With LDA, we obtain for the (110) monoclinic intermetallic Sc₈FeCu₂ surface (C2/m, #12) (4.5 Å film) a DOS within ~0.2 eV of EF of 1.403 states/eV per atom.
With PBEsol, we obtain for the (001) tetragonal intermetallic LaPd₄Sn₂ surface (P4₂/mnm, #136) (6.3 Å film) a DOS within ~0.2 eV of EF of 0.731 states/eV per atom.
Calculations on monoclinic intermetallic Hf₄Ni₃Cu (Pm, #6) with r2SCAN yield a V/N of 16.2 A^3/atom.
Calculations on a neutral vacancy on the Au sublattice (site 2 of 5) in tetragonal intermetallic Sr₂Au₇Zn (P-4m2, #115) (30-atom cell, from the pure elements) with HSE06 (remark: doubtful: it includes the strain energy of another functional's geometry) yield an E_f of 0.60 eV.
With PET-OMat-S (machine-learned potential), we obtain for a neutral vacancy on the Sn sublattice (next to 3 Ge and 1 Sn) in hexagonal Sn₂GeSi (P-6m2, #187) (32-atom cell, from the pure elements) an E_f of 2.13 eV.
With r2SCAN, we obtain for Mn replacing Al (site 2 of 2) in D022 VAl₃ (I4/mmm, #139) (1 in 27) a lattice parameter a of 3.742 Å, a unit-cell parameter c of 8.256 Å, an average of the 12 shortest interatomic distances from the doping site of 2.719 Å and a lattice volume change on a per-atom basis of 0.054 %.
Calculations on a (10-10)-oriented slab of intermetallic Fe₃Sn (about 9 Å thick, with Ga for the outermost Sn) with r2SCAN yield a calculated energy gap of 0.00 eV.
With r2SCAN, we obtain for tetragonal intermetallic Y₃TiGa₁₂ (P4/mmm, #123) a DOS within ~0.4 eV of EF of 0.393 states/eV per atom.